Computed values

According to r2SCAN+rVV10, PRuS in P21/c, No. 14 has a shear modulus of 121 GPa and a Young's modulus of 296 GPa.

At the r2SCAN+rVV10 level, dimorphite (As4S3) in Pnma, No. 62 shows a shear modulus of 6 GPa and a Young's modulus of 16 GPa.

At the DFT-PBEsol level, NbReTa in I4mm, No. 107 shows a shear modulus of 122 GPa and a Young's modulus of 315 GPa.

At the DFT-PBEsol level, KSc3Te6Tl in C2, No. 5 shows a shear modulus of 15 GPa and a Young's modulus of 38 GPa.

According to DFT-r2SCAN, B4ErW in Cmmm, No. 65 has a shear modulus of 206 GPa and a Young's modulus of 479 GPa.

At the DFT-r2SCAN level, Al3Os2 in I4/mmm, No. 139 shows a shear modulus of 131 GPa and a Young's modulus of 328 GPa.

According to DFT-PBEsol, Ge3LaNi in I4mm, No. 107 has a shear modulus of 54 GPa and a Young's modulus of 137 GPa.

At the r2SCAN+U level, Nb2MoO3 in P4/mmm shows a shear modulus of 144 GPa and a Young's modulus of 362 GPa.

According to r2SCAN+U, O8RbScTiV2 in Cm, No. 8 has a shear modulus of 55 GPa and a Young's modulus of 147 GPa.

According to DFT-r2SCAN, HfN2Y in Fd-3m, No. 227 has a shear modulus of 165 GPa and a Young's modulus of 398 GPa.

At the DFT-r2SCAN level, BaI2O6 in C2/c, No. 15 shows a shear modulus of 17 GPa and a Young's modulus of 41 GPa.

At the DFT-r2SCAN level, Rh2W in Pnma, No. 62 shows a shear modulus of 150 GPa and a Young's modulus of 387 GPa.